Simulation summary

Calculations on chromium incorporated on the zinc sublattice in wurtzite ZnO (charge +2, 2 unpaired electrons, no free-carrier scattering, 1e20 defects/cm³) with HSE06 (partly with r2SCAN force constants) + T-matrix and Boltzmann transport (remark: the same calculation in r2SCAN missed its lab check on dopants that give free carriers; the defect's scattering is probably a little low; leaves out scattering by the defect's spin or reorientation; the longest shear waves are probably too slow) yield an average inverse relaxation time for phonon-defect scattering at 0.5 THz (force-constant change ΔK only) of 0.018 ns⁻¹ and an average inverse relaxation time for phonon-defect scattering at 1 THz (force-constant change ΔK only) of 0.23 ns⁻¹. With r2SCAN + T-matrix and Boltzmann transport, we obtain for lithium incorporated on the silicon sublattice in β-SiC (charge -1, 2 unpaired electrons, no free-carrier scattering, 1e20 defects/cm³) (remark: this method missed its lab check on dopants that give free carriers; the defect's scattering is probably a little low; leaves out scattering by the defect's spin or reorientation; rough, as its electronic state depends on the k-points) an average inverse relaxation time for phonon-defect scattering at 2 THz (force-constant change ΔK only) of 0.43 ns⁻¹, an average inverse relaxation time for phonon-defect scattering at 3 THz (force-constant change ΔK only) of 2.5 ns⁻¹, an average inverse relaxation time for phonon-defect scattering at 4 THz (force-constant change ΔK only) of 11 ns⁻¹, an average inverse relaxation time for phonon-defect scattering at 6 THz (force-constant change ΔK only) of 220 ns⁻¹, an average inverse relaxation time for phonon-defect scattering at 8 THz (force-constant change ΔK only) of 130 ns⁻¹ and an average inverse relaxation time for phonon-defect scattering at 12 THz (force-constant change ΔK only) of 120 ns⁻¹. With r2SCAN + T-matrix and Boltzmann transport, we obtain for W on In's site in wurtzite InN (P63mc) (charge +3, no free-carrier scattering, 1e20 defects/cm³) (remark: this method missed its lab check on dopants that give free carriers; the defect's scattering is probably a little low) an average inverse relaxation time for phonon-defect scattering at 0.5 THz (force-constant change ΔK only) of 0.019 ns⁻¹, an average inverse relaxation time for phonon-defect scattering at 1 THz (force-constant change ΔK only) of 0.34 ns⁻¹, an average inverse relaxation time for phonon-defect scattering at 1.5 THz (force-constant change ΔK only) of 2.1 ns⁻¹, an average inverse relaxation time for phonon-defect scattering at 2 THz (force-constant change ΔK only) of 8.8 ns⁻¹, an average inverse relaxation time for phonon-defect scattering at 3 THz (force-constant change ΔK only) of 64 ns⁻¹ and an average inverse relaxation time for phonon-defect scattering at 4 THz (force-constant change ΔK only) of 84 ns⁻¹. With PBEsol (partly with r2SCAN force constants) + T-matrix and Boltzmann transport, we obtain for tungsten incorporated on the germanium sublattice in tetragonal GeO2 (charge +2, no free-carrier scattering, 1e20 defects/cm³) (remark: the same calculation in r2SCAN missed its lab check on dopants that give free carriers; the defect's scattering is probably a little low; rough, as a distortion around the defect is nearly unstable) an average inverse relaxation time for phonon-defect scattering at 1.5 THz (force-constant change ΔK only) of 31 ns⁻¹, an average inverse relaxation time for phonon-defect scattering at 2 THz (force-constant change ΔK only) of 3.3 ns⁻¹, an average inverse relaxation time for phonon-defect scattering at 3 THz (force-constant change ΔK only) of 11 ns⁻¹, an average inverse relaxation time for phonon-defect scattering at 4 THz (force-constant change ΔK only) of 59 ns⁻¹, an average inverse relaxation time for phonon-defect scattering at 6 THz (force-constant change ΔK only) of 61 ns⁻¹ and an average inverse relaxation time for phonon-defect scattering at 8 THz (force-constant change ΔK only) of 72 ns⁻¹. Calculations on tin incorporated on the indium sublattice in ZnInGaO4 (No. 160) (ordered model, charge +1, no free-carrier scattering, 1e20 defects/cm³) with HSE06 (partly with r2SCAN force constants) + T-matrix and Boltzmann transport (remark: the same calculation in r2SCAN missed its lab check on dopants that give free carriers; the defect's scattering is probably a little low; the real, disordered material conducts heat much less well) yield an average inverse relaxation time for phonon-defect scattering at 0.5 THz (force-constant change ΔK only) of 0.0030 ns⁻¹, an average inverse relaxation time for phonon-defect scattering at 1 THz (force-constant change ΔK only) of 0.042 ns⁻¹, an average inverse relaxation time for phonon-defect scattering at 1.5 THz (force-constant change ΔK only) of 0.18 ns⁻¹ and an average inverse relaxation time for phonon-defect scattering at 2 THz (force-constant change ΔK only) of 0.51 ns⁻¹. With PBEsol (partly with r2SCAN force constants) + T-matrix and Boltzmann transport, we obtain for interstitial Mg in monoclinic HfO2 (P21/c) (charge +2, no free-carrier scattering, 1e20 defects/cm³) (remark: the same calculation in r2SCAN missed its lab check on dopants that give free carriers; the defect's scattering is probably a little low; the host's anharmonic force constants fit less well than usual) an average inverse relaxation time for phonon-defect scattering at 1.5 THz (force-constant change ΔK only) of 3.6 ns⁻¹, an average inverse relaxation time for phonon-defect scattering at 2 THz (force-constant change ΔK only) of 12 ns⁻¹, an average inverse relaxation time for phonon-defect scattering at 3 THz (force-constant change ΔK only) of 70 ns⁻¹, an average inverse relaxation time for phonon-defect scattering at 4 THz (force-constant change ΔK only) of 79 ns⁻¹, an average inverse relaxation time for phonon-defect scattering at 6 THz (force-constant change ΔK only) of 110 ns⁻¹ and an average inverse relaxation time for phonon-defect scattering at 8 THz (force-constant change ΔK only) of 110 ns⁻¹. Calculations on a nitrogen interstitial in alpha-Al2O3 (charge +3, no free-carrier scattering, 1e20 defects/cm³) with PBEsol (partly with r2SCAN force constants) + T-matrix and Boltzmann transport (remark: the same calculation in r2SCAN missed its lab check on dopants that give free carriers; the defect's scattering is probably a little low) yield an average inverse relaxation time for phonon-defect scattering at 2 THz (force-constant change ΔK only) of 1.8 ns⁻¹, an average inverse relaxation time for phonon-defect scattering at 3 THz (force-constant change ΔK only) of 10 ns⁻¹, an average inverse relaxation time for phonon-defect scattering at 4 THz (force-constant change ΔK only) of 40 ns⁻¹, an average inverse relaxation time for phonon-defect scattering at 6 THz (force-constant change ΔK only) of 290 ns⁻¹, an average inverse relaxation time for phonon-defect scattering at 8 THz (force-constant change ΔK only) of 260 ns⁻¹ and an average inverse relaxation time for phonon-defect scattering at 12 THz (force-constant change ΔK only) of 250 ns⁻¹. With r2SCAN + T-matrix and Boltzmann transport, we obtain for a copper interstitial in diamond (C) (charge -2, 1 unpaired electron, no free-carrier scattering, 1e20 defects/cm³) (remark: this method missed its lab check on dopants that give free carriers; leaves out scattering by the defect's spin or reorientation) an average inverse relaxation time for phonon-defect scattering at 4 THz (force-constant change ΔK only) of 1.8 ns⁻¹, an average inverse relaxation time for phonon-defect scattering at 6 THz (force-constant change ΔK only) of 12 ns⁻¹, an average inverse relaxation time for phonon-defect scattering at 8 THz (force-constant change ΔK only) of 51 ns⁻¹, an average inverse relaxation time for phonon-defect scattering at 12 THz (force-constant change ΔK only) of 200 ns⁻¹, an average inverse relaxation time for phonon-defect scattering at 16 THz (force-constant change ΔK only) of 260 ns⁻¹ and an average inverse relaxation time for phonon-defect scattering at 24 THz (force-constant change ΔK only) of 200 ns⁻¹. With PBEsol (partly with r2SCAN force constants) + T-matrix and Boltzmann transport, we obtain for an aluminum interstitial in zinc-blende InP (charge +2, 1 unpaired electron, no free-carrier scattering, 1e20 defects/cm³) (remark: the same calculation in r2SCAN missed its lab check on dopants that give free carriers; the defect's scattering is probably a little low; leaves out scattering by the defect's spin or reorientation) an average inverse relaxation time for phonon-defect scattering at 0.5 THz (force-constant change ΔK only) of 0.015 ns⁻¹, an average inverse relaxation time for phonon-defect scattering at 1 THz (force-constant change ΔK only) of 0.84 ns⁻¹, an average inverse relaxation time for phonon-defect scattering at 1.5 THz (force-constant change ΔK only) of 34 ns⁻¹, an average inverse relaxation time for phonon-defect scattering at 2 THz (force-constant change ΔK only) of 82 ns⁻¹ and an average inverse relaxation time for phonon-defect scattering at 3 THz (force-constant change ΔK only) of 82 ns⁻¹.